DFT results

[SOGGA] WPt2Cu (space group P4/mmm), (110) surface, 3.9 Å film: density of states within about 0.2 eV of the Fermi energy = 0.853 states/eV per atom
[r²SCAN] TiCo (space group Pnma), (010) surface, 12.2 Å film: density of states within about 0.2 eV of the Fermi energy = 0.745 states/eV per atom